First-principles data

| formula | symmetry | system | theory | interatomic distance of the most elongated Ga-As neighbor pair at 0% strain in tension [Å] | interatomic distance of the most elongated Ga-As neighbor pair at 1% strain in tension [Å] | interatomic distance of the most elongated Ga-As neighbor pair at 2.5% strain in tension [Å] | interatomic distance of the most elongated Ga-As neighbor pair at 5% strain in tension [Å] | interatomic distance of the most elongated Ga-As neighbor pair at 7.5% strain in tension [Å] | interatomic distance of the most elongated Ga-As neighbor pair at 10% strain in tension [Å] |
|---|---|---|---|---|---|---|---|---|---|
| gallium arsenide | F-43m, No. 216 | ordered C-for-As substitution (1 per 8 As sites), Ga8As7C (F-43m), uncharged cell, stretched in the [111] direction with all other strains free to relax | r2SCAN | 2.501 | 2.517 | 2.544 | 2.596 | 2.663 | 2.761 |